Computed values

When SnWO₅ (tin tungsten oxide) (#8) ((001)-plane biaxial strain: +1.5%) is calculated with PBEsol, the energy relative to the unstrained cell is 4.447 meV/atom and the mean in-plane stress, positive in tension is 3.604 GPa.
In experiments on TiN (Fm-3m), the shear modulus is 192 GPa (cubic), the Young's modulus is 440 GPa, the C11 is 625 GPa (cubic) and the C12 is 165 GPa (cubic). We ran PBE on TiN (titanium nitride) and found that its density of states within about 0.2 eV of the Fermi level is 0.429 states/eV per atom, its mean Fermi velocity is 6.955 10⁵ m/s, its shear modulus (Hill average) is 188.7 GPa, its Young's modulus (Hill average) is 461.4 GPa, its elastic constant C11 is 583.6 GPa and its elastic constant C12 is 124.6 GPa.
We ran PBEsol on Hf₂Ti₃N₅ (hafnium titanium nitride) (#166) (uniaxially strained by +2.4% along [0001], zero transverse strain) and found that its mean distance to the nearest neighbour is 2.173 Å, its shortest distance from Hf to its first shell of neighbours is 2.219 Å and its longest distance from Hf to its first shell of neighbours is 2.238 Å.
When Al₄P₂AsSb (#25) (uniaxially strained by +2% along [010], zero transverse strain) is calculated with LDA, the energy relative to the unstrained cell is 3.825 meV/atom and the uniaxial stress, positive in tension is 2.693 GPa.